Compound & Space group & Case & Method & Result \\
\hline
YBO3 & Cmcm & temperature: 300 & Boltzmann equation in PET-MAD, on a structure that the potential relaxed and DFT didn't & off-diagonal fraction κ$_{OD}$/κ$_L$ at 300 K (phonon Boltzmann transport, MLFF) 5.00 %; Γ$_{4ph}$/Γ$_{total}$ of heat-carrying modes (300 K, BTE, ML potential) 3.0 %; phonon mean free path at 50% cumulative lattice thermal conductivity at 300 K (BTE, machine-learning potential) 47.5 nm; lattice thermal conductivity κ$_a$ at 300 K (Boltzmann transport, ML potential) 6.08 W/(m·K); lattice thermal conductivity along the b axis at 300 K from the Boltzmann transport equation with a machine-learning potential 6.82 W/(m·K); lattice thermal conductivity along the c axis at 300 K (BTE, MLIP) 8.41 W/(m·K) \\
NaMgScSe$_3$ & R3m, No. 160 & - & DFT-r2SCAN & net spin moment 0.00 μB/atom \\
TiOs2Be & Fm-3m & - & DFT-PBEsol & modulus of elasticity in shear 82 GPa; Young's modulus 221 GPa \\
La3AgIn2Se8 & I-42d & - & DFT-r2SCAN & density ρ 5.81 g cm⁻³; formation energy ΔE$_{cp}$ relative to the most competing phases 46 meV/atom; cohesive energy E$_c$ 4.33 eV/atom \\
HfNbN$_2$ & R$\bar{3}$m, No. 166 & - & DFT-r2SCAN & modulus of elasticity in shear 166 GPa; Young's modulus 420 GPa \\
ScTi$_2$Co$_2$Sb$_3$ & Pmn2$_1$, No. 31 & - & r2SCAN+rVV10 & bulk modulus B 119 GPa \\
MnB4 & Pnnm & (101) surface & DFT-r2SCAN & work function φ 4.93 eV \\
Lu4SiAsSe2 & I-4m2 & - & DFT-PBEsol & bulk modulus B 84 GPa \\
Ta$_2$SiTe$_4$ & P$\bar{1}$, No. 2 & - & r2SCAN+rVV10 & density ρ 8.30 g cm⁻³; formation energy ΔE$_{cp}$ relative to the most competing phases -22 meV/atom; cohesive energy E$_c$ 4.95 eV/atom \\
Al$_4$Zr$_3$O$_{12}$ & P4/nbm, No. 125 & temperature: 300 & DFT-r2SCAN & phonon thermal conductivity κ$_{ph}$ in the direction where it is highest, from the Boltzmann equation with r2SCAN at 300 K 7.26 W/(m·K); isotopically pure average lattice thermal conductivity at 300 K (r2SCAN, BTE) 7.34 W/(m·K); four-phonon scattering rate of heat-carrying phonons normalized to their total rate at 300 K (Boltzmann equation, r2SCAN functional) 3.4 %; phonon mean-free-path at a normalised accumulated thermal conductivity of 0.5 at 300 K (Peierls–Boltzmann equation, r²SCAN) 79.8 nm; aa component of the lattice thermal conductivity tensor at 300 K (BTE with r2SCAN force constants) 7.26 W/(m·K); phonon thermal conductivity along b at 300 K from r²SCAN Boltzmann transport calculations 7.26 W/(m·K) \\
CuSc$_3$Zr$_4$N$_8$ & R$\bar{3}$m, No. 166 & - & DFT-r2SCAN & enthalpy of formation -1.77 eV/atom \\
Be$_2$PH & Pm, No. 6 & - & r2SCAN+rVV10 & mean atomic volume 11.0 Å3/atom \\